Simulation summary

crystal & case & method & remark & segregation energy from an interstitial site in bulk Mo (negative if bound) (most stable site) [eV] \\
\hline
C impurity at the bcc-Mo Σ13(510)[001] STGB & areal solute density 1/0.76 nm⁻² & DFT-PBEsol & the same calculation in r2SCAN missed its lab check & -2.66 \\